r²SCAN predicts that the O(i) defect in elemental tantalum (Ta) [Im-3m] (lowest-energy site, O coordinated by 6 Ta, relative to gas-phase O2) (remark: this method missed its lab check on heats of solution) has a solution energy E_sol excluding zero-point energy of -4.16 eV and an E_sol (with ZPE) of -4.13 eV. PBE0-D3(BJ) on r²SCAN+rVV10 geometries gives one Ar atom in borophosphosilicate glass with a 3:2:14 molar ratio of boron to phosphorus to silicon (model composition Si28B6P4O75) (most favorable site in one cell, center to nearest glass atom 3.1 Å before insertion, shortest contact after insertion 3.19 Å for Ar–O) (remark: not checked against measurements; the glass is a bond-switching model) a solution energy (relative to the free gas, negative if bound) of -0.19 eV. RPBE on r²SCAN geometries predicts that the Ru(Ta) defect in tantalum(IV) carbide (TaC) [Fm-3m] (rich conditions defined by equilibrium with the elemental solids or by vacancy formation energies falling to zero, other intermetallic or compound phases disregarded) (remark: not checked against measurements) has a solution energy of Ru under Ta-rich conditions, relative to bulk Ru of 2.23 eV and a solution energy of Ru under C-rich conditions, relative to bulk Ru of 1.81 eV. r²SCAN predicts that the V_Al–C complex in trinickel aluminide (Ni3Al) [Pm-3m] (C coordinated by 6 Ni, vacancy formation energy included, referenced to diamond and elemental Al) (remark: not checked against measurements; run without spin, though r2SCAN would give the crystal moments) has a solution energy E_sol excluding zero-point energy of 3.29 eV. rev-vdW-DF2 on r²SCAN+rVV10 geometries predicts that one He atom in glassy SiO2 (most favorable site in one cell, center to nearest glass atom 3.07 Å before insertion, shortest contact after insertion 3.07 Å for He–O) (remark: not checked against measurements; a learned potential made the glass) has a solution energy (relative to the free gas, negative if bound) of -0.05 eV. PBE0-D3(BJ) on r²SCAN+rVV10 geometries predicts that one Ar atom in organosilicate glass (SiCOH) in porous form (methyl:Si = 2:3, cell formula Si27C18O45H54) (most favorable site in one cell, center to nearest glass atom 2.85 Å before insertion, shortest contact after insertion 2.89 Å for Ar–H) (remark: not checked against measurements; the glass is a bond-switching model) has a solution energy (relative to the free gas, negative if bound) of -0.16 eV. r²SCAN+rVV10 gives one triplet O2 molecule in low-k organosilicate glass (SiCOH) with a 1:1 CH3:Si ratio (Si22C22O33H66 supercell) (most favorable site in one cell, center to nearest glass atom 2.45 Å before insertion, shortest contact after insertion 2.72 Å for O–H) (remark: not checked against measurements; the glass is a bond-switching model; the search can miss sites where the gas takes an electron or reacts) a solution energy (relative to the free gas, negative if bound) of -0.26 eV and a vibrational zero-point contribution to the solution energy E_sol of 0.02 eV. DD-PBE0 on r²SCAN geometries predicts that an additional ruthenium atom in the amorphous AlN matrix (charge state -1, EF at midgap, averaged over the lowest-energy site of each cell) (remark: not checked against measurements; a learned potential made the glass) has a dissolution energy with respect to a free Ru atom of -2.34 eV.